First-principles data

Within PBEsol on r2SCAN+rVV10 geometries, a wurtzite-phase Al0.67Sc0.33N(0001) layer between two molybdenum (110) contacts held at the same potential (8 cation planes thick, ordered alloy with zigzag chains of the rarer cation, bcc Mo strained to fit the film, abrupt single-domain model, with Ru in place of the metal of the electrode's first plane at its top interface, polarized away from the top interface) (remark: not checked against measurements; an electrode reconstructed) is found to have an electric field across the film thickness (negative when opposing the polarisation) of -1.1 MV/cm. Within r2SCAN+rVV10, interstitial Co in alpha-As2Te3 (space group C2/m) (remark: a lower state may be missing; this charge state isn't settled) is found to have an on-site magnetic moment of Co in the 0 charge state, integrated over the PAW sphere of 0.95 μB. A C atom (bonded to 2 H, C and S) of intact adsorbed EtSH on bare Ta(110) slab (at a coverage of 0.81/nm²) was studied in r2SCAN ΔSCF on r2SCAN+rVV10 geometries (remark: not checked against measurements; at best metastable, as a reacted form is lower), where its core-level C 1s binding-energy shift (relative to C bonded to 2 H, C and S in gaseous EtSH, after adding the adsorbate-free surface's work function) equals -1.76 eV, its initial-state part of the C 1s shift (relative to C bonded to 2 H, C and S in gaseous EtSH, after adding the adsorbate-free surface's work function) equals 1.21 eV and its final-state (screening) part of the C 1s shift (relative to C bonded to 2 H, C and S in gaseous EtSH, after adding the adsorbate-free surface's work function) equals -2.97 eV. C on Al's site next to Zn on Al's site in α-Al2O3 (space group R-3c) (charge +2, spin 1, about C1 symmetry, nucleus: Zn with 5 O at 1.92 to 2.12 Å, part of the defect, 1.96 Å from the atom with the most spin) was studied in PBEsol on HSE06 geometries, where its local spin population from Voronoi analysis equals 0.065 electrons. V_Ga–Si_Ga in α-gallium nitride (total spin moment of 1 μB in the +1 charge state and 2 μB in the 0 charge state) was studied in hybrid DFT (HSE06) (remark: the spin is unsure; may be a broken-symmetry spin state; the carrier changes its orbital on the way; such barriers missed their lab check, and real ones can be far lower), where its Marcus-theory energy barrier to hole capture, initial charge 0 equals 0.08 eV. an individual Mo atom on an uncovered InAs(110) substrate was studied in HSE06+D3(BJ)//r2SCAN+rVV10 (remark: the same calculation in r2SCAN+rVV10 missed its lab check on metal adatoms; the adatom is metastable, as it's lower once it enters or rearranges the surface; it lies within the top layers, so is no ordinary adatom; functionals disagree on its spin), where its Ead, free-atom reference (negative for exothermic adsorption) equals -2.604 eV. A Rh_Ga center in monoclinic gallium oxide (charge +2, spin 1, on the Ga site with 6 O at a mean 2.00 Å, about Cs symmetry, nucleus: O with 1 Rh at 1.91 Å and 2 Ga at 1.91 Å, 1.91 Å from the atom with the most spin) was studied in r2SCAN on HSE06 geometries (remark: the sign means little, as η is near 1), where its oxygen-17 quadrupole coupling constant (QCC) equals 4.75 MHz. SiH3SiH2SiH2 adsorbed on Si-terminated IrSi(011) (b < a < c) precovered with 8.9 Cl nm⁻² (surface cell area 1.57 nm²) was studied in optB88-vdW//rev-vdW-DF2 (remark: the same calculation in rev-vdW-DF2 missed its lab check on clean surfaces), where its formation energy ΔEf with respect to gaseous SiH4 and H2 equals -0.84 eV. Within PBEsol on HSE06 geometries, Mg_Al–Ge_Al in 2H-aluminum nitride (charge -1, spin 1/2, about C1 symmetry, nucleus: N with 3 Al at 1.87 to 1.89 Å and 1 Ge at 1.99 Å, 1.99 Å from the atom with the most spin) (remark: this charge is never the stable one) is found to have an isotropic hyperfine parameter A_iso of ¹⁴N of 72.1 MHz, a nitrogen-14 anisotropic hyperfine parameter (A∥ − a)/2 of 5.40 MHz, a ¹⁴N nuclear quadrupole coupling constant of 1.53 MHz and a local spin population from Voronoi analysis of 0.131 electrons. An O atom (neighbours Ga at 1.82 Å (which has 4 O), Zn at 1.91 Å (4 O), Ga at 1.92 Å (5 O)) in amorphous Ga-Zn oxide (Ga:Zn = 5:1) (defect-free, quenched sample 4) was studied in HSE06 ΔSCF on r2SCAN geometries (remark: not checked against measurements; a learned potential made the glass), where its EB(O 1s) − ⟨EB(O 1s, defect-free film)⟩ equals -0.44 eV. Within harmonic transition-state theory on optB88-vdW//rev-vdW-DF2, the reaction CH3CH(CH3)OH* → CH3C(CH3)OH* + H* on Rh(111) precovered with 6.0 Cl per nm² (1.01 nm² cell) (remark: the same calculation in rev-vdW-DF2 missed its lab check on clean surfaces' barriers; the barrier may be too high, as the path starts above the reactants' lowest state; the barrier may be too low, as DFT didn't follow the whole path; any barrier to entering the layer is left out; may be too fast, as any rise to the separated fragments isn't counted) is found to have a log10(reaction probability per collision from the gas) at 300 °C, site blocking by the layer ignored of -3.7. The reaction Ta(NMe2)5 → Ta(NMe2)4* + NMe2* (dissociative adsorption) on bare m-HfO2(-111) (1.31 nm² surface cell) was studied in RPBE//r2SCAN+rVV10 (remark: not checked against measurements), where its precursor-state adsorption energy before reaction (negative = bound) equals 1.25 eV, its reaction energy from separated reactants to product equals 0.98 eV and its E(product, best site found) − E(separated reactants) equals 0.63 eV. Within hybrid DFT (HSE06), v_C–Mg_C in cubic diamond (carbon) (spin magnetic moments of 0 and 1 μB in charge states 0 and -1, respectively, metastable in charge state -1) (remark: may be a broken-symmetry spin state) is found to have a configuration coordinate displacement ΔQ for the 0/-1 transition of 0.45 amu^½ Å and a maximum atomic displacement between charge states 0 and -1 of 0.05 Å. An O_F center in fluorite calcium fluoride (total spin moment of 0 μB in the +1 charge state and 1 μB in the 0 charge state) was studied in HISS (remark: this method missed its lab check), where its E(+1/0) - E_VBM equals 2.75 eV and its E_CBM - E(+1/0) equals 7.84 eV. Ru(acac)2(CO)2 adsorbed on Al-terminated RuAl(100) precovered with 22.3 Ru per nm² (1.61 nm² cell, acac: acetylacetonate) was studied in r2SCAN+rVV10//rev-vdW-DF2 (remark: the same calculation in rev-vdW-DF2 missed its lab check on clean surfaces; may include the slab's own magnetism; the program warned about an electronic state; the search may have missed a lower arrangement of the layer), where its adsorption energy E_ads (negative = bound) equals -5.54 eV. Within RPBE//r2SCAN+rVV10, the etch step *ZrBr2 + HBr(g) → *ZrBr2-Br + H (on 1 O), where Br is shared with Zr (HBr splitting its H-Br bond; once the site has reacted with 2 HBr) on pristine monoclinic ZrO2(001) (1.07 nm² surface cell) (remark: not checked against measurements; other bonds change too; the product isn't quite the equation's; the surface is metastable, as it has a lower form) is found to have a product energy relative to the separated reactants of 1.16 eV.